Simulation summary

Compound; Case; Theory; Remark; IAO atomic charge of fluorine in the electronic ground state [e]
amorphous SiO2 on an amorphous InGaZnO4 substrate (structural model 2); "added F atom (bonded to 2 Zn at 2.07 to 2.13 Å with an angle of 142°; 4.1 Å into the amorphous InGaZnO4 from the interface) at C on O's site with added F (charge +5; 4.4 Å into the amorphous InGaZnO4 from the interface) in a stack"; HSE06 hybrid DFT; "one small model of the interface; includes a wider rearrangement of the stack; an unsure alignment; atoms move off their sites"; -0.73